Calculated properties

formula & symmetry & theory & result \\
\hline
monoclinic FeP2O7 & #4 & r²SCAN+U & mean spins with what they induce (Fe) 4 μB \\
triclinic C6H18Cl3InO3S3 & #2 & r²SCAN+rVV10 shifted to the HSE06 gap & refractive index at 589 nm (at 25° from a) 1.65; refractive index at 589 nm (at 18° from b) 1.71; refractive index at 589 nm (at 38° from c) 1.72 \\
monoclinic Pt2Cu5 & #15 & DFT-r2SCAN & interband ε2 (0.5 eV) 70; interband ε2 (0.75 eV) 42; interband ε2 (1 eV) 42; interband ε2 (1.25 eV) 35; interband ε2 (1.5 eV) 28; interband ε2 (2 eV) 18 \\
monoclinic VOF3 & #14 & r²SCAN+rVV10 & gap slope with pressure -40.8 meV/GPa; calculated gap slope with log volume 0.86 eV; calculated least direct gap slope with log volume 1.41 eV; hydrostatic bulk modulus 21.0 GPa \\
orthorhombic Y3RhGe2 & #62 & DFT-r2SCAN & volume 23 Å³/atom \\
tetragonal AgHg2BSe4 & #82 & r²SCAN+rVV10 & density 7.31 g/cm³ \\
Y2CoRuGa & Imm2 & DFT-r2SCAN & volume 19 Å³/atom \\
monoclinic (H3O)Ag(HSO4)2 & #14 & r²SCAN+rVV10 & formation energy -1.2 eV/atom \\
orthorhombic Ca2Cu3Ga4 & #69 & DFT-r2SCAN & formation energy -0.3 eV/atom \\
tetragonal EuYb2SbI3 & #123 & r²SCAN+U & mean spins with what they induce (Eu) 6.98 μB \\
orthorhombic Rb2H(BH4) & #44 & DFT-r2SCAN & energy above hull 42 meV/atom; cohesive energy 2.78 eV/atom; density 2.41 g/cm³ \\
rhombohedral Mn3TiP6Te2O24 & #146 & r²SCAN+U & electrons per atom (filled shells, Mn 3d) 5.1; band centre from the valence band top (filled shells, Mn 3d) -1.85 eV; electrons per atom (filled shells, Ti 3d) 1.9; band centre from the valence band top (filled shells, Ti 3d) -5.12 eV; electrons per atom (filled shells, P 3p) 1.0; band centre from the valence band top (filled shells, P 3p) -5.99 eV \\
KCaUBr6 & P-31c & r²SCAN+U & energy above hull 18 meV/atom; density 3.83 g/cm³ \\
tetragonal Ta4CrMn3 & #123 & DFT-r2SCAN & sizes of spin moments (with spin-orbit coupling, Cr) 0.99 μB; net spin moment (with spin-orbit coupling) 0.77 μB per formula unit \\
pyrite-type RuS2 & - & DFT-r2SCAN & quadrupole coupling size (S) 26.3 MHz; highest NQR line (S) 13.1 MHz \\
triclinic C15H9I2N & #2 & r²SCAN+rVV10 & calculated band gap 2.8 eV \\